Computed values

| Crystal | System | Method | Remark | pre-kick mean Si-N bond length to the surface [Å] | Mean d_Si-F within the group before the kick [Å] | Total Bader charge of the group before recoil [e] | Bader partial charge on the recoil silicon atom before it is kicked [e] | pre-recoil average Bader net charge of the nitrogen atoms bonded to it [e] |
|---|---|---|---|---|---|---|---|---|
| NH2/NH-terminated a-Si3N4, reconstructed, then dosed with HF at 6.9 nm⁻² | recoil ejection of SiF2 from the surface, SiF2 launched as a whole along the outward normal, its Si having 2 bonds to surface N and lying 3.41 Å below the outermost atom, 1.16 nm² surface cell, T = 0 K | DFT (r2SCAN) | a learned potential made the glass | 1.69 | 1.58 | 1.49 | 3.18 | -2.15 |